First-principles data

tetragonal V₂MoN (P4/nmm, No. 129) was studied in PET-OMat-S (machine-learned potential) (remark: without LO-TO splitting), where its highest zone-center phonon equals 551 cm-1. Within GFN1-xTB (tight binding), tetragonal Pd₈Ta (I4/mmm, No. 139) is found to have a shear modulus (Hill average) of 46.11 GPa, a Young's modulus (Hill average) of 126.5 GPa, an elastic constant C11 of 237.9 GPa, an elastic constant C12 of 116.7 GPa, an elastic constant C13 of 143.6 GPa and an elastic constant C33 of 201.0 GPa.